First-principles data

Crystal; Case; Method; Remark; Result
SiO2 on Si(110) (model 2); "Si dangling bond (backed by three Si, a centre of the Pb family) (charge 0; spin moment 1 μB; 1.2 Å into the Si from the interface; nearest its centre are Si at 0.0 Å, Si at 2.4 Å and Si at 2.4 Å) in a stack"; PBEsol on HSE06 geometries; "atoms' shifts narrowly missed their lab check; one small model of the interface"; "initial-state contribution to the defect-induced Si 2p binding-energy shift ΔEB of an individual atom 3.7 Å from the defect center (algebraically lower of 2 distinct shifts at that distance) -0.02 eV; defect-induced chemical shift of the silicon 2p binding energy (initial state, one atom, higher-valued of 2 environments at 3.7 Å from the defect centre) 0.05 eV; initial-state O 1s XPS shift produced by the defect at a single atomic site 3.7 Å from its center -0.01 eV; initial-state contribution to the defect-induced Si 2p binding-energy shift ΔEB of an individual atom 3.8 Å from the defect center (algebraically lower of 2 distinct shifts at that distance) -0.01 eV; defect-induced chemical shift of the silicon 2p binding energy (initial state, one atom, higher-valued of 2 environments at 3.8 Å from the defect centre) 0.05 eV; mean defect-induced chemical shift of the silicon 2p binding energy (initial state, 2 atoms at 3.9 Å from the defect centre) -0.01 eV"
SiO2 on the {0001} faces of 4H-SiC; "O vacancy (charge 0; 1.7 Å into the amorphous SiO2 from the interface at the C face (000-1) of 4H-SiC; nearest its centre are Si at 1.5 Å, Si at 1.5 Å and O at 2.3 Å) in a stack"; PBEsol on HSE06 geometries; "atoms' shifts narrowly missed their lab check; one small model of the interface"; "initial-state contribution to the defect-induced Si 2p binding-energy shift ΔEB of an individual atom 1.5 Å from the defect center (algebraically lower of 2 distinct shifts at that distance) -0.13 eV; defect-induced chemical shift of the silicon 2p binding energy (initial state, one atom, higher-valued of 2 environments at 1.5 Å from the defect centre) -0.02 eV; initial-state O 1s XPS shift produced by the defect at a single atomic site 2.3 Å from its center 0.15 eV; initial-state O 1s XPS shift produced by the defect at a single atomic site 2.5 Å from its center 0.27 eV; mean defect-induced chemical shift of the oxygen 1s binding energy (initial state, 2 atoms at 2.7 Å from the defect centre) -0.06 eV; initial-state contribution to the defect-induced C 1s binding-energy shift ΔEB of an individual atom 2.9 Å from the defect center (algebraically lower of 2 distinct shifts at that distance) -0.04 eV"